At the EAM (force field) level, a (11-20)-oriented surface of Ti2Co3Al2 [R3m] (4.1 Å thick film) shows a surface energy of 1.64 J/m2. At the EAM (force field) level, a (10-11)-oriented surface of Ni3Cu2 [R-3m] (8.5 Å thick film) shows a surface energy of 2.92 J/m2. According to GGA-PBEsol, a (100)-oriented surface of MoRh4Pt4 [I4/mmm] (8.2 Å thick film) has a surface energy of 2.75 J/m2. At the WC level, a (100)-oriented surface of PdCuGa [I4mm] (7.7 Å thick film) shows a surface energy of 1.70 J/m2. At the HSE level, a (010)-oriented surface of MgCdSSe [Pm] (14.6 Å thick film) shows a surface energy of 0.44 J/m2. According to r2SCAN+D3(BJ), the (010) surface of Al5P3As2 [Cm] (7.8 Å film) (remark: doubtful: it includes the strain energy of another functional's geometry) has a surface energy of 1.09 J/m2. According to DFT-LDA, a (001)-oriented surface of Ta10W [C2/m] (12.3 Å thick film) (remark: doubtful: it includes the strain energy of another functional's geometry) has a surface energy of 3.23 J/m2. According to PET-MAD-S 1.6 (machine-learned potential), the (100) surface of Mg4RhCu [I422] (12.6 Å film) has a surface energy of 1.37 J/m2. At the DFT-LDA level, a (100)-oriented surface of Ca2Hf3O8 [C2/m] (15.7 Å thick film) (remark: doubtful: it includes the strain energy of another functional's geometry) shows a surface energy of 0.84 J/m2. At the HSE level, a (11-20)-oriented surface of Mg4IrRhGe2 [P-6m2] (8.5 Å thick film) (remark: doubtful: it includes the strain energy of another functional's geometry) shows a surface energy of 1.27 J/m2. At the r²SCAN level, the (11-20) surface of Nb3WC4 [R-3m] (7.8 Å film) shows a surface energy of 3.02 J/m2. According to GGA-PBEsol, a (0001)-oriented surface of hafnium digermanide [P6222] (16.3 Å thick film) has a surface energy of 1.76 J/m2. At the PET-OMat-S (machine-learned potential) level, a (100)-oriented surface of Co2PdNi [I-4m2] (5.4 Å thick film) shows a surface energy of 2.16 J/m2. At the MACE-MPA-0 (machine-learned potential) level, a (001)-oriented surface of Pd4Te [P-421c] (11.5 Å thick film) shows a surface energy of 0.95 J/m2. According to r²SCAN, a (11-20)-oriented surface of InAu2Sb [R-3m] (6.3 Å thick film) (remark: doubtful: the cell's symmetry or starting geometry may have kept it from a lower structure) has a surface energy of 0.68 J/m2. At the MACE-MPA-0 (machine-learned potential) level, a (11-20)-oriented surface of Al4AsSb3 [P3m1] (10.6 Å thick film) shows a surface energy of 0.45 J/m2. According to HSE, a (110)-oriented surface of Ir4Co [I4/m] (4.2 Å thick film) (remark: doubtful: it includes the strain energy of another functional's geometry) has a surface energy of 3.34 J/m2. According to r2SCAN+SOC, a (11-20)-oriented surface of Hf2CSe [P63/mmc] (8.5 Å thick film) (remark: doubtful: it includes the strain energy of another functional's geometry) has a surface energy of 2.22 J/m2. According to r2SCAN+SOC, a (001)-oriented surface of La8Al2Ge [C2/m] (13.4 Å thick film) (remark: doubtful: it includes the strain energy of another functional's geometry) has a surface energy of 0.86 J/m2. At the PET-OMat-S (machine-learned potential) level, a (100)-oriented surface of Sc3Ir2Cu [Cmmm] (9.1 Å thick film) shows a surface energy of 1.34 J/m2. According to HSE, a (010)-oriented surface of Ag2SiTe3 [Cc] (19.9 Å thick film) has a surface energy of 0.26 J/m2. At the HISS level, the (001) surface of Sc3GeTe2 [Fddd] (18.0 Å film) (remark: doubtful: it includes the strain energy of another functional's geometry) shows a surface energy of 1.44 J/m2. According to optB88-vdW, a (311)-oriented surface of γ′-TaCo3 (5.4 Å thick film) (remark: doubtful: it includes the strain energy of another functional's geometry) has a surface energy of 3.31 J/m2. At the HSE level, a (110)-oriented surface of Mg5Hf3 [P4/mmm] (8.8 Å thick film) (remark: doubtful: it includes the strain energy of another functional's geometry) shows a surface energy of 1.22 J/m2. At the r²SCAN level, a (010)-oriented surface of Ba2ZnSn [P21/m] (14.4 Å thick film) shows a surface energy of 0.56 J/m2. At the HSE03 level, a (100)-oriented surface of Sc5PSe4 [I4/m] (4.3 Å thick film) (remark: doubtful: it includes the strain energy of another functional's geometry) shows a surface energy of 0.86 J/m2. At the GGA-PBEsol level, the (010) surface of Sc6Te2Se [C2/m] (3.8 Å film) shows a surface energy of 1.26 J/m2. According to PET-OMat-S (machine-learned potential), a (110)-oriented surface of CoPdZn2 [P4/mmm] (4.1 Å thick film) has a surface energy of 1.20 J/m2. At the DFT-LDA level, a (110)-oriented surface of TiW4 [I4/m] (10.0 Å thick film) (remark: doubtful: it includes the strain energy of another functional's geometry) shows a surface energy of 4.34 J/m2. According to r2SCAN+rVV10, a (110)-oriented surface of inverse Heusler Fe2CoSi [F-43m] (7.8 Å thick film) has a surface energy of 2.62 J/m2. According to r²SCAN, a (010)-oriented surface of Ba2In2Bi2P [C2/m] (4.3 Å thick film) has a surface energy of 0.51 J/m2. At the r²SCAN level, a (10-10)-oriented surface of MgPb2S3 [P-3m1] (13.8 Å thick film) shows a surface energy of 0.46 J/m2.